indium gallium phosphide InGa3P4 [P3m1] by r²SCAN => hole effective mass mh* harmonically averaged over directions 0.353 m0
SnGeSe2, 2D form, +2.4% in-plane biaxial strain by rev-vdW-DF2 => hole effective mass mh* harmonically averaged over directions 0.374 m0, strain energy 7.134 meV atom⁻¹, mean in-plane stress (σxx + σyy)/2 (negative in compression) 1.981 N/m
Al2B3N3P2 [Cm], at 15 GPa by LDA => hole effective mass mh* harmonically averaged over directions 0.449 m0
SnSi5C6 [P3m1], +0.8% [0001] uniaxial strain by PBE => hole effective mass mh* harmonically averaged over directions 0.605 m0, strain energy 1.037 meV atom⁻¹, applied uniaxial stress (σ > 0 for tension) 3.708 GPa
Hf3GeO8 [Pmm2], same cell size and shape as Hf3SnO8 by PBE (remark: doubtful) => hole effective mass mh* harmonically averaged over directions 1.967 m0
Ga2SeS [P63mc], -1.5% biaxial strain in the (0001) plane by PBE+D3(BJ) => hole effective mass mh* harmonically averaged over directions 0.350 m0, strain energy 4.433 meV atom⁻¹, ⟨σ∥⟩ (tension positive) -1.936 GPa
scandium indium nitride Sc4InN5 [Immm], +2.4% axial strain along [001] at fixed cross-section by LDA => hole effective mass mh* harmonically averaged over directions 0.455 m0, strain energy 7.462 meV atom⁻¹, applied uniaxial stress (σ > 0 for tension) 9.351 GPa
Sn2Pt2S7Se [Cm], -3% uniaxial strain along [100] by optB88-vdW => hole effective mass mh* harmonically averaged over directions 0.763 m0
barium titanium lead oxide Ba2TiPbO6 [Amm2] by PBEsol (remark: doubtful) => hole effective mass mh* harmonically averaged over directions 0.806 m0
SnGeS2 [Pmn21] by r²SCAN => hole effective mass mh* harmonically averaged over directions 0.368 m0
HfZrGeSiO8 [P-1] by r²SCAN => hole effective mass mh* harmonically averaged over directions 1.727 m0
BaSnTi2O6 [Pmm2] by r²SCAN => hole effective mass mh* harmonically averaged over directions 1.417 m0
gallium aluminum nitride Ga5AlN6 [Cm] by revPBE => hole effective mass mh* harmonically averaged over directions 0.434 m0
rhombohedral BTO, +1.6% axial strain along [0001] at fixed cross-section by PBEsol (remark: doubtful) => hole effective mass mh* harmonically averaged over directions 1.182 m0
tetragonal Ruddlesden-Popper Sr3Hf2O7, -1.2% [110] uniaxial strain by PBE => hole effective mass mh* harmonically averaged over directions 1.415 m0, strain energy 1.353 meV atom⁻¹, applied uniaxial stress (σ > 0 for tension) -2.289 GPa
SiGe3O8 [C2], +3% [100] uniaxial strain by PBEsol (remark: doubtful) => hole effective mass mh* harmonically averaged over directions 2.784 m0
magnesium metasilicate [Pbcn], under biaxial strain of +2.4% in the (001) plane by LDA => hole effective mass mh* harmonically averaged over directions 2.442 m0, strain energy 8.637 meV atom⁻¹, ⟨σ∥⟩ (tension positive) 5.572 GPa
ScAlN2 [Cm], +3% uniaxial strain along [001], other dimensions held by PBE (remark: doubtful) => hole effective mass mh* harmonically averaged over directions 2.355 m0
perovskite KTO, under biaxial strain of -3.6% in the (001) plane by LDA (remark: doubtful) => hole effective mass mh* harmonically averaged over directions 1.357 m0
Cd3HgZn2Te6 [P3m1], at 6 GPa by BLYP => hole effective mass mh* harmonically averaged over directions 0.199 m0
K2Li8TaNbO10 [P1], under biaxial strain of -0.8% in the (010) plane by r²SCAN => hole effective mass mh* harmonically averaged over directions 2.041 m0
Mg3ZnS2Se2 [I4/mmm] by r²SCAN => hole effective mass mh* harmonically averaged over directions 0.427 m0
Sn2GeSiO8 [C2] by mBJ (remark: doubtful) => hole effective mass mh* harmonically averaged over directions 7.672 m0
SnGeSi2O8 [P3], at a pressure of 8 GPa by PBE (remark: doubtful) => hole effective mass mh* harmonically averaged over directions 1.080 m0